{"compound": "cassiterite (stannic oxide)", "system": "at 5 GPa", "method": "GGA-PBEsol", "me* [mₑ]": 0.19, "measured": "SnO2 (P42/mnm) at ambient pressure: electron mass = 0.3 m_e (density-of-states)"}